Formula	Space group	System	Theory	Remark	Result
Sn2OF5	C2/m, No. 12	-	HSE06	-	calculated widest band gap in the vicinity of the Fermi level 3.536 eV; calculated HOMO-LUMO energy gap ΔEHL 3.536 eV
GaAl3BAs5	R3m, No. 160	(11-20) surface, 7.8 Å film	HSEsol	-	calculated Eg (direct) 1.699 eV
Sr2LaRh	Cm, No. 8	neutral Rh self-interstitial (Rh_i), 36-atom cell, from the pure elements	r2SCAN	-	defect formation enthalpy ΔHf -1.21 eV
Hf2Pt9Bi	P4/mmm	-	optB88-vdW	-	electronic density of states near the Fermi level (within about 0.4 eV) 0.445 states/eV per atom
hexagonal Gd2O2S	P-3m1, No. 164	(11-20) surface, 5.7 Å film	r2SCAN	-	maximum site-projected spin moment 6.923 Bohr magnetons
LaYSc6	P-6m2, No. 187	neutral Sc-site vacancy (VSc) (site 2 of 2), 24-atom cell, from the pure elements	HSE06	doubtful: it includes the strain energy of another functional's geometry	defect formation enthalpy ΔHf 1.34 eV
Hf5MnFe4	P4/mmm, No. 123	(110) surface, 8.8 Å film	PBEsol	-	work function 4.37 eV
IrSbTe	P2_13, No. 198	(001) surface, 6.4 Å film	LDA	-	VBM depth below vacuum 4.92 eV
MgPt9Al2	P4/mmm, No. 123	neutral Mg-on-Pt antisite (MgPt) (site 2 of 4), 48-atom cell, from the pure elements	rev-vdW-DF2	doubtful: it includes the strain energy of another functional's geometry	defect formation enthalpy ΔHf -0.93 eV
ordered Cd0.5Hg0.25Zn0.25S	P1, No. 1	neutral Zn-site vacancy (VZn), 32-atom cell, from the pure elements	HSE06	doubtful: it includes the strain energy of another functional's geometry	defect formation enthalpy ΔHf 5.26 eV
Zr6GeSb2	P31m, No. 157	neutral Zr-on-Sb antisite (ZrSb), 27-atom cell, from the pure elements	PET-OMAD-S (machine-learned potential)	-	defect formation enthalpy ΔHf 3.09 eV
Ba3Au2Zn2As4	P-3m1, No. 164	neutral As-site vacancy (VAs) (3-fold site), 33-atom cell, from the pure elements	r2SCAN	doubtful	defect formation enthalpy ΔHf 2.90 eV